Computed values

N_O in amorphous In-Ga-Zn-O (In:Ga:Zn = 3:2:1), at the oxygen site bound to gallium at 1.85 and 1.97 Å and to indium at 2.25 and 2.63 Å prior to defect formation by r²SCAN (remark: a learned potential made the glass; not checked against measurements, and a related check on crystals missed; a single hole may be bound too weakly; one site in one model; includes a lasting rearrangement of the glass) => (0/-) CTL below the CBM 1.04 eV, (0/-) CTL above the VBM 0.41 eV
B4C (Cm), interstitial W by r2SCAN with HSE06 band edges (remark: a lower state may be missing; spin-orbit coupling matters here, and is left out; less sure for a partly filled d or f shell; the host's gap may be too narrow) => (0/-) CTL above the VBM 2.72 eV, (0/-) CTL below the CBM 1.08 eV, (-/2-) CTL above the VBM 3.18 eV, (-/2-) CTL below the CBM 0.62 eV
oxygen interstitial in low-density a-InGaZnO₄ with a density of 4.75 g cm⁻³, at a site where it rests at charge 0 as a peroxide ion, with O bonded to Ga at 1.86 Å, and O bonded to Zn at 1.97 Å, In at 2.14 Å by DD-PBE0 (remark: a learned potential made the glass; not checked against measurements, and a related check on crystals missed; a single hole may be bound too weakly; one site in one model) => effective electron correlation energy (U) -0.77 eV
the reaction CH2* → CH* + H* on Rh(211) by rev-vdW-DF2 => breaking C-H bond distance at the TS 1.49 Å, abs(ν_imag) at the TS, rigid slab 701 cm-1, Q_ads^TS (Bader, net) -0.29 e, E_ZPE(TS) − E_ZPE(IS) -0.12 eV
the gas-phase ion-pair formation e⁻ + TaCl(OEt) → Ta(OEt)⁺ + Cl⁻ + e⁻ by PBE0-D3(BJ)//ωB97X-D3(BJ) (remark: not checked against measurements; a ground state's spin is unsure) => reaction threshold energy from thermochemistry at 0 K 8.14 eV
borophosphosilicate glass (Si₂₈B₆P₄O₇₅, B:P:Si = 3:2:14), reaction Si-O + H2O → Si-OH + H-O of one molecule with one Si-O bond, in the final state, for one site chosen for a low-lying TS (bond length 1.62 Å, attacked Si neighbors: 4 O, leaving O neighbors: 2 Si, Si–O–Si angle: 133°) by r2SCAN+rVV10 (remark: the glass is a bond-switching model) => leaving-group distance d(Si–O_lg) at the attacked Si 3.29 Å, Si–O distance (attacked atom to the molecule's O) 1.62 Å, d(O_molecule–H_transferred) 1.69 Å, internuclear distance r from the migrating H to the leaving-group O 0.98 Å
C2H6 adsorbed on fluorinated monoclinic HfO2(-111), with 18.3 F per nm², coverage 0.76 per nm², intact by r2SCAN+rVV10 (remark: the surface is metastable, as it has a lower form) => closest nonbonded contact between adsorbate H and surface Hf 2.96 Å, maximum change in C–H bond length upon adsorption 0.006 Å, largest change in carbon-carbon bond length on adsorption -0.001 Å
bare TiN(100), reaction BuSH → SBu* + H* (by S-H scission, with the H going to the surface's N; BuSH = butanethiol), 1.16 nm² cell, gas at 10 Pa by transition-state theory on r2SCAN+rVV10 (remark: this method missed its lab check on sticking probabilities; with estimated vibrations) => log10 A (s⁻¹), reaction from the adsorbed state, 250 °C 13.4, log10 of the surface reaction rate constant relative to the adsorbed state, k in s⁻¹, T = 250 °C 11.8